| Compound | Case | Method | Remark | Result |
|---|---|---|---|---|
| AlN(0001) face with θ_NH2 = 3/4 and θ_NH3 = 1/4 on the topmost Al sites | etch step *Al + *NH2 + HF(g) → *Al-F + NH3(g) (HF turning NH2 into NH3), periodic slab with a lateral area of 1.00 nm² | RPBE//r2SCAN+rVV10 | not checked against measurements; includes a rearrangement after desorption; the polar slab has an unscreened field | desorption energy E_des of the volatile product -2.29 eV |
| diamond (carbon) | O_C, -2 charge state, 1 × 10²⁰ defects per cm³, at 300 K within the relaxation time approximation, excluding scattering by free carriers | HSE06 (partly with r2SCAN force constants) + T-matrix and Boltzmann transport | the same calculation in r2SCAN missed its lab check on dopants that give free carriers; from a small supercell, whose images affect the defect strongly | vibrational frequency below which modes carry 50% of the phonon heat flux 5.0 THz; MFP below which phonons contribute 50% of the lattice thermal conductivity 2600 nm |
| bare Ru(0001) | reaction Ru(acac)2(CO)2 → Ru(acac)2(CO)* + CO* (Ru(acac)2(CO)2 = bis(acetylacetonato)dicarbonylruthenium) at a full inhibitor layer of (dimethylamino)trimethylsilane (bound by SiMe3(NMe2) → SiC5H14N* + ½ H2; 1.9 per nm²), 1.57 nm² cell, gas at 10 Pa | transition-state theory on r2SCAN+rVV10 | not checked against measurements; a lower path may exist; from a constrained structure, not a true saddle; the inhibitors move aside, over an unknown barrier; the top may be a constrained point on the way into the layer; with estimated vibrations | Arrhenius activation energy Ea with the adsorbed state as initial state, T = 250 °C 1.64 eV; log10 of the prefactor of the reaction from the adsorbed state in s⁻¹ at 250 °C 13.8; base-10 logarithm of the unimolecular rate constant from the adsorbed state in s⁻¹ at 250 °C -2.0; log10 of the reverse rate constant in s⁻¹ at 250 °C -0.3; log10(r_fwd / s⁻¹) per site at 250 °C, reverse reaction neglected -2.8 |
| InAs (F-43m) with Mg replacing 3.7% of the In atoms (6.6×10²⁰ cm⁻³) | periodic dopant array, charge state q = 0, cell fixed to the undoped r2SCAN+rVV10 lattice, no SOC | TASK on r2SCAN geometries | not checked against measurements | penetration of the Fermi level into the valence band 0.199 eV; conduction band minimum relative to the Fermi level 0.940 eV |